Calculated properties

Q: What does LAK give for In2PAs [P-4m2] (+3% biaxial strain in the (001) plane)?
A: The energy relative to the unstrained cell is 12.54 meV/atom and the mean in-plane stress, positive in tension is 2.201 GPa.

Task: estimate the PET-OMat-S (machine-learned potential) result for β1-NiZn [P4/mmm] (-3% uniaxial strain along [100]).
Answer: energy relative to the unstrained cell 4.474 meV/atom and uniaxial stress, positive in tension -4.151 GPa

Task: estimate the PET-OMAD-S (machine-learned potential) result for Ta3VO10 [Amm2] (+1.6% biaxial strain in the (001) plane).
Answer: energy relative to the unstrained cell 4.440 meV/atom and mean in-plane stress, positive in tension 2.702 GPa

Task: estimate the DFT-LDA result for Pb3SnSTe3 [P4/mmm] (-0.5% biaxial strain in the (001) plane).
Answer: energy relative to the unstrained cell 0.700 meV/atom and mean in-plane stress, positive in tension -0.770 GPa

Q: What does PBE+D3 give for Cd2PI [R3m] (-1% biaxial strain in the (0001) plane)?
A: The energy relative to the unstrained cell is 2.062 meV/atom and the mean in-plane stress, positive in tension is -0.991 GPa.

Q: What does GFN1-xTB (tight binding) give for MoSSe [P63mc] (+2.25% biaxial strain in the (0001) plane) (remark: doubtful: it relaxed to a cell whose proportions differ from the given one's by over 8%)?
A: The energy relative to the unstrained cell is 9.806 meV/atom and the mean in-plane stress, positive in tension is 3.542 GPa.

Q: What does DFT (PBE) give for Mg3CdZn2O6 [P3m1] (-1% biaxial strain in the (0001) plane)?
A: The energy relative to the unstrained cell is 1.424 meV/atom and the mean in-plane stress, positive in tension is -1.800 GPa.

Q: What does DFT (PBE) give for SiGe [P-6m2] (+1.6% uniaxial strain along [11-20])?
A: The energy relative to the unstrained cell is 2.360 meV/atom and the uniaxial stress, positive in tension is 1.990 GPa.

Q: What does GFN1-xTB (tight binding) give for Al3PAs2 [Imm2] (+2% uniaxial strain along [010])?
A: The energy relative to the unstrained cell is 2.201 meV/atom and the uniaxial stress, positive in tension is 1.621 GPa.

Task: estimate the PET-OMat-S (machine-learned potential) result for CdZn2S2Te [P3m1] (+1% biaxial strain in the (11-20) plane).
Answer: energy relative to the unstrained cell 1.445 meV/atom and mean in-plane stress, positive in tension 0.918 GPa

Task: estimate the MACE-MPA-0 (machine-learned potential) result for Co5Ag2Cu [P3m1] (-2.25% biaxial strain in the (0001) plane, other dimensions held).
Answer: energy relative to the unstrained cell 17.12 meV/atom and mean in-plane stress, positive in tension -9.988 GPa

Q: What does rigid-ion Morse (force field) give for MgZnO2 [P3m1] (-2.25% uniaxial strain along [11-20], other dimensions held)?
A: The energy relative to the unstrained cell is 3.690 meV/atom and the uniaxial stress, positive in tension is -4.498 GPa.

Q: What does DFT (r2SCAN) give for MgSnGe2Sb4 [Cm] (-1.5% uniaxial strain along [010]) (remark: doubtful)?
A: The energy relative to the unstrained cell is 1.890 meV/atom.

Task: estimate the RPBE result for CsCl-type RbI [Pm-3m] (+1% biaxial strain in the (001) plane).
Answer: energy relative to the unstrained cell 0.685 meV/atom and mean in-plane stress, positive in tension 0.216 GPa

Q: What does GFN1-xTB (tight binding) give for AlAs (-3% biaxial strain in the (001) plane, other dimensions held)?
A: The energy relative to the unstrained cell is 19.32 meV/atom and the mean in-plane stress, positive in tension is -5.159 GPa.

Q: What does MACE-MPA-0 (machine-learned potential) give for EuIn2As2 [P63/mmc] (+2% uniaxial strain along [1-100])?
A: The energy relative to the unstrained cell is 2.182 meV/atom and the uniaxial stress, positive in tension is 1.223 GPa.

Task: estimate the PET-MAD-S 1.6 (machine-learned potential) result for cubic CsSnBr3 [Pm-3m] (-1.2% biaxial strain in the (111) plane).
Answer: energy relative to the unstrained cell 0.927 meV/atom and mean in-plane stress, positive in tension -0.315 GPa

Task: estimate the PBE+D3(BJ) result for In4Te2SeS [P3m1] (-1% uniaxial strain along [11-20]).
Answer: energy relative to the unstrained cell 0.578 meV/atom and uniaxial stress, positive in tension -0.489 GPa

Q: What does rigid-ion Morse (force field) give for Zr3TiO8 [I-42m] (+2% biaxial strain in the (110) plane)?
A: The energy relative to the unstrained cell is 8.222 meV/atom and the mean in-plane stress, positive in tension is 5.528 GPa.

Q: What does PBE+D3(BJ) give for InGaSeTe [P-3m1] (-1% biaxial strain in the (0001) plane)?
A: The energy relative to the unstrained cell is 1.457 meV/atom and the mean in-plane stress, positive in tension is -0.680 GPa.

Task: estimate the PET-OMat-S+D3(BJ) (machine-learned potential) result for W3MoSe8 [Pmm2] (+1.5% uniaxial strain along [010]).
Answer: energy relative to the unstrained cell 0.729 meV/atom and uniaxial stress, positive in tension 0.744 GPa

Task: estimate the PET-OMat-S (machine-learned potential) result for WO3 [Pm-3m] (+1.6% biaxial strain in the (001) plane).
Answer: energy relative to the unstrained cell 13.61 meV/atom and mean in-plane stress, positive in tension 9.289 GPa

Task: estimate the DFT (r2SCAN) result for In5P2Sb3 [Imm2] (+2% uniaxial strain along [010]).
Answer: energy relative to the unstrained cell 2.665 meV/atom and uniaxial stress, positive in tension 1.356 GPa

Task: estimate the MACE-MPA-0 (machine-learned potential) result for GaAs (+3% shear strain between [110] and [001]).
Answer: energy relative to the unstrained cell 3.039 meV/atom and shear stress 1.372 GPa

Task: estimate the AM05 result for PbSiGe2 [P-4m2] (-0.5% uniaxial strain along [110]).
Answer: energy relative to the unstrained cell 0.126 meV/atom and uniaxial stress, positive in tension -0.286 GPa

Q: What does DFT-LDA give for KGe3P3 [Pmc21] (+2.4% biaxial strain in the (001) plane)?
A: The energy relative to the unstrained cell is 5.969 meV/atom and the mean in-plane stress, positive in tension is 1.638 GPa.

Q: What does GFN1-xTB (tight binding) give for Mo6PbSe4S4 [P-1] (+1% biaxial strain in the (001) plane)?
A: The energy relative to the unstrained cell is 0.936 meV/atom and the mean in-plane stress, positive in tension is 0.862 GPa.

Q: What does rigid-ion Morse (force field) give for MgZn5O6 [Cm] (-0.75% biaxial strain in the (001) plane)?
A: The energy relative to the unstrained cell is 0.697 meV/atom and the mean in-plane stress, positive in tension is -1.276 GPa.

Q: What does CHGNet 0.3.0+D3(BJ) (machine-learned potential) give for α-LiAlO2 (+2.4% uniaxial strain along [1-100], other dimensions held)?
A: The energy relative to the unstrained cell is 5.132 meV/atom and the uniaxial stress, positive in tension is 8.409 GPa.

Task: estimate the DFT (PBEsol) result for Nb4As3P [C2] (-1.6% biaxial strain in the (010) plane).
Answer: energy relative to the unstrained cell 9.666 meV/atom and mean in-plane stress, positive in tension -5.706 GPa

Q: What does SevenNet-0+D3(BJ) (machine-learned potential) give for Bi2Sb2S3Te3 [R3m] (+1% biaxial strain in the (001) plane)?
A: The energy relative to the unstrained cell is 1.051 meV/atom and the mean in-plane stress, positive in tension is 0.581 GPa.

Task: estimate the DFT (PBEsol) result for Ge2SeTe [Cm] (+2.4% shear strain between [100] and [010]) (remark: doubtful: a label or description may not fit the structure that was computed).
Answer: energy relative to the unstrained cell 1.038 meV/atom and shear stress 0.595 GPa